First-principles data

Within r²SCAN+rVV10, wurtzite GaN alloyed with Lu at 25% of the cation sites (unstressed, one Ga36Lu12N48 SQS, +P to −P along the lowest unconstrained path located, 48 f.u. switched) is found to have a volume per cation site (TS) of 25.40 Å3, a c/a ratio at the transition state of 1.591 and a calculated energy band gap (at the transition state) of 2.1 eV.

Within B2GP-PLYP-D3(BJ)//ωB97X-D3(BJ), the gas-phase electron-impact dissociative ionization IrClBr + e⁻ → Br⁺ + IrCl + 2e⁻ (remark: not checked against measurements; includes a large, rough spin-orbit shift) is found to have a 0 K thermochemical limit for the reaction of 15.09 eV.

An O atom (bonded to 4 In; 2.90 Å from the defect) at interstitial H (charge -1; as H on metal; nearest metals In at 1.9 Å, In at 1.9 Å, In at 2.8 Å, Zn at 3.0 Å and Zn at 3.2 Å) in amorphous oxide with a metal composition of In:Ga:Zn = 5:1:6 was studied in DFT (r2SCAN) (remark: not checked against measurements; a learned potential made the glass; usually not the lowest form at this charge; without the cell's charged background, about 0.2 eV higher per unit of positive charge; with the core hole its sign may differ), where its ΔEB(O 1s, initial state) with respect to the pristine-film O average equals 0.17 eV and its initial-state O 1s core-level shift (CLS) from the same atom's binding energy in the pristine structure equals 0.09 eV.

the gas-phase reaction SiH3Cl + HF → SiH3F + HCl was studied in ωB97M(2)//PBE0-D3(BJ), where its ΔrH(298 K) equals -37.4 kJ mol⁻¹.

Within RPBE//rev-vdW-DF2, the dissociation of adsorbed CCHCHCHO into adsorbed CCHCHCO and H on W(110) (remark: not checked against measurements) is found to have a surface reaction energy ΔE, each adsorbate in its own cell of -0.66 eV.

Within rev-vdW-DF2//r²SCAN+rVV10, the reaction 1/2 Cl2(g) → Cl(surface) on Ru(0001) + 15.9 Cl/nm² (adsorbed on the bare surface) (0.76 nm^2 surface supercell) (remark: r2SCAN+rVV10 missed its lab check; a rebuilt layer, which a real surface needn't reach) is found to have an integral reaction energy at this coverage, averaged from zero coverage of -1.40 eV and an average ΔE of reaction over the coverage range from 11.9 per nm² to the present coverage of -0.09 eV.

The reaction O-AlEt2* → O-AlHEt* + CH2=CH2 (β-hydride elimination; following O-H* + AlEt3 → O-AlEt2* + C2H6; the grafted Al is bonded to one O and one OH of the surface) on OH-terminated α-cristobalite SiO2(101), 4.9 single SiOH/nm² (periodic surface cell, 1.63 nm²) was studied in RPBE//r²SCAN+rVV10 (remark: not checked against measurements), where its energy of reaction to the separated products equals 1.11 eV, its E_rxn to the isolated products, best site sampled equals 0.86 eV, its reaction energy to the adsorbed products, before desorption equals 1.19 eV and its desorption energy of the gas-phase product equals -0.08 eV.

La,F-codoped polar orthorhombic ZrO2 (Pca2₁) with La on 3.12% of cation sites and F on 1.56% of anion sites (fully relaxed Zr31LaO63F supercell, one special quasi-random structure) was studied in DFT (LDA) (remark: not checked against measurements), where its mean electronic dielectric constant equals 5.45.